DFT results

compound  case  theory  zero-point vibrational energy (ZPVE) correction to the barrier height from the adsorbed state [eV]  transition-state ZPVE relative to that of the separated reactants [eV]  ZPE contribution to E_coads of both molecules before reaction [eV]  ZPE correction to the reaction energy (separated reactants → separated products) [eV]
α-quartz SiO2(10-10) with a vicinal silanol density of 7.6 nm⁻²  etch step (*O)3Si(OH) + HF(g) + HF(g) → (*O)2SiF(OH) + *OH + HF(g) (HF breaking the Si-O back bond, with a second HF as the proton's relay), periodic slab with a lateral area of 1.31 nm²  r2SCAN+rVV10  -0.04  0.12  0.16  0.11